Calculated properties

crystal  space group  case  method  remark  result
reactant complex of the gas-phase oxygen transfer Ir(acac) + N2O → IrO(acac) + N2  -  singlet; acac: acetylacetonate  PBE0-D3(BJ)//ωB97X-D3(BJ)  not checked against measurements; strong spin-orbit coupling is left out  298 K enthalpy referenced to the isolated reactants -153.6 kJ mol⁻¹
unsupported (100) nanosheet comprising 6 cationic layers of orthorhombic Pca21-ZrO2  -  1 × 2 surface unit cell, both faces bare, polar direction [001]  PBEsol on r2SCAN+rVV10 geometries  not checked against measurements  E_surf (mean of both faces) 1.46 J m⁻²; E − E(bulk monoclinic P21/c) 442.3 meV per cation; bulk energy difference ΔE, parent phase minus monoclinic (P21/c) phase 52.3 meV per cation; absolute vacuum-level difference between the two surfaces 0.00 eV
beta-silicon nitride  -  H_i-Si_N, charge -1, spin 1/2, on the N site with 3 Si at a mean 1.74 Å, about C1 symmetry, nucleus: N with 3 Si at 1.72 to 1.77 Å, 3.63 Å from the atom with the most spin  DD-PBE0 on HSE06 geometries  this charge is never the stable one  ¹⁴N isotropic hyperfine coupling constant 12.7 MHz; dipolar hyperfine coupling T of ¹⁴N (A∥ = A_iso + 2T) 1.36 MHz; ¹⁴N quadrupole coupling constant e²qQ/h -2.24 MHz; N↑ − N↓ in the atom's Voronoi cell 0.032 electrons
amorphous SiO2  -  reaction Si-O + CH3OH → Si-OCH3 + H-O of one molecule with one Si-O bond, at one 1.61 Å bond picked as typical, with the attacked Si bonded to 4 O, and the leaving O to 2 Si at an angle of 158° to the bond  r2SCAN+rVV10  this method missed its lab check on reaction energies; a learned potential made the glass  ΔG_r (T = 25 °C, p_i = 1 bar for every gas) 1.04 eV; ΔG_r (T = 400 °C, p_i = 1 bar for every gas) 1.73 eV; ΔG_r (T = 900 °C, p_i = 1 bar for every gas) 2.60 eV
TiSi2  Fddd  free-standing 0.64 nm thick (001) film, with a the shortest axis and c the longest, 3 atomic layers, with 5.1 O atoms/nm² adsorbed in an ordered layer on the top face, 300 K, current along [100]  RPBE on rescaled r2SCAN geometries  not checked against measurements  width-normalized ballistic conductance at ΔE_F = -0.2 eV 2.87 G₀/nm; width-normalized ballistic conductance at ΔE_F = -0.1 eV 2.62 G₀/nm; width-normalized ballistic conductance at ΔE_F = +0.1 eV 3.14 G₀/nm; width-normalized ballistic conductance at ΔE_F = +0.2 eV 4.06 G₀/nm
amorphous InGaZnO4 (cooled at 270 K/ps)  -  Zn atom (neighbours O at 1.90, 2.04 and 2.12 Å; H at 1.66 Å; nearest metal Ga at 2.79 Å; 1.66 Å from the defect) at an O vacancy holding one H (charge +1; as H on metal; the missing O was bonded to 1 In and 3 Zn; nearest metals Zn at 1.9 Å, Zn at 1.9 Å, Zn at 2.3 Å, In at 2.4 Å and Ga at 3.6 Å)  r²SCAN  such values missed their lab check; a learned potential made the glass; the sign means little, as η is near 1  ⁶⁷Zn NQCC (C_Q) -25.4 MHz; EFG asymmetry parameter η 0.90
clean Mo(110) surface  -  ethanethiol adsorbed, lateral cell area 1.12 nm², under 10 Pa of gas  transition-state theory on r2SCAN+rVV10  -  common logarithm of the fraction of sites occupied by the intact molecule at equilibrium at 250 °C, disregarding reactions 0.0
silicon (Si)  -  H_i-C_Si, spin state with total moment 1 μB for defect charge 0 and 0 μB for defect charge -1  HSE06  -  E(0/-) - E_VBM 1.11 eV; E_CBM - E(0/-) 0.03 eV
a free-standing (001) film of 2 cation layers cut from polar orthorhombic (Pca21) HfO2  -  polar axis c, with 1 × (F⁻ added on the positive face and O replaced by F on the negative face) per 26 Å² cell, faces named by its polarization as cut  r2SCAN+rVV10  not checked against measurements; the film left that phase as it relaxed, and what it became depends on the search; rough, as the bare film leaves this phase  energy change relative to the clean slab per surface charge pair added, with HF uptake and H2O release (negative if favourable) -1.856 eV
clean Cu(111) surface  -  HfCl4 adsorbed on a full inhibitor layer of CF3COOH (bound by CF3COOH → C2O2F3* + ½ H2; 6.1 per nm²), less one molecule per cell,, 1.48 nm² supercell  r2SCAN+rVV10  it binds more strongly between the inhibitors  shortest hafnium–fluorine distance, from the molecule to an inhibitor 3.21 Å; height of the precursor Hf atom above the topmost heavy atom of the undisturbed layer 1.1 Å; adsorbate net charge from Bader analysis 0.07 e
a-GaZnO (Ga:Zn = 1:1)  -  O atom (neighbours Ga at 1.86 Å (which has 4 O), Ga at 1.88 Å (3 O), Zn at 1.96 Å (4 O); 3.07 Å from the defect) at an O vacancy (charge +1; the missing O was bonded to 2 Ga and 1 Zn; nearest metals Ga at 1.8 Å, Zn at 2.5 Å, Ga at 2.7 Å, Zn at 3.6 Å and Ga at 3.7 Å)  HSE06 on r2SCAN geometries  not checked against measurements; a learned potential made the glass; this form is never the stable one in HSE06  A_iso(¹⁷O) -69.2 MHz; smallest-magnitude principal value of the ¹⁷O hyperfine tensor -58.0 MHz; ¹⁷O hyperfine coupling A_yy (intermediate-magnitude principal value) -58.6 MHz; ¹⁷O hyperfine coupling A_zz (largest-magnitude principal value) -91.0 MHz
reaction NH3* → NH2* + H* on Ru(0001) precovered with 1.9 chd per nm²  -  1.59 nm² cell, chd: 1,3-cyclohexadiene  harmonic transition-state theory on rev-vdW-DF2  this method missed its lab check on clean surfaces' barriers  log₁₀ of the forward rate constant k_f (s⁻¹) at 200 °C 3.5; log₁₀ of the forward rate constant k_f (s⁻¹) at 300 °C 5.2; log₁₀ of the forward rate constant k_f (s⁻¹) at 400 °C 6.5; base-10 logarithm of the per-site reverse rate constant in s⁻¹ at 300 °C and unit coverages 1.7
Al in place of Hf at the 180° domain wall on (010) in polar orthorhombic (Pca21) Hf0.5Zr0.5O2  -  with the tetragonal pattern reversed and the polar layers in register, which is locally Pbca, cations ordered in planes that alternate along c, charge -1, defect at (0, 0, 0) of the non-polar parent's cell, one defect per 53 Å² of wall, wall moving with oxygen crossing the cation plane  r2SCAN on r2SCAN+rVV10 geometries  not checked against measurements; uncorrected for its images' field, which can attract the wall  E_b (wall step through the defect, easier direction) 0.619 eV; harder-direction activation barrier for a domain-wall step across the defect 0.874 eV; ΔE_barrier for the DW to pass the defect, overall, easier direction 1.037 eV; maximum cumulative energy rise as the domain wall passes the defect, harder direction 1.045 eV
amorphous Al2O3 with 7.2 OH per nm²  -  reaction O-H* + MoO2Cl2 → O-MoO2Cl* + HCl at a full inhibitor layer of butylphosphonic acid (bound by BuPO3H2 + OH* → PC4H10O3* + H2O; 5.4 per nm²), less one molecule per cell,, 1.11 nm² cell, gas at 10 Pa  transition-state theory on optB88-vdW//r2SCAN+rVV10  not checked against measurements; a higher saddle may lie on the way; one patch of a glass that a learned potential made; the reference layer relaxed to a lower form; the slab has a lower form; with estimated vibrations  log10 of the site-normalised net rate (s⁻¹) at 250 °C, parallel reactions not considered 0.8; log10 of the site-normalised net rate (s⁻¹) at 400 °C, parallel reactions not considered 0.3; log10 of the site-normalised net rate (s⁻¹) at 550 °C, parallel reactions not considered 0.1
clean W(110) surface  -  MoCl5 adsorbed on a full inhibitor layer of 1,2,4-triazole (bound by triazole → C2H3N3*; 2.7 per nm²), 1.48 nm² supercell  rev-vdW-DF2//r2SCAN+rVV10  not checked against measurements; the inhibitors move aside, over an unknown barrier  ΔE_ads for the molecularly adsorbed state (negative = stable) -2.25 eV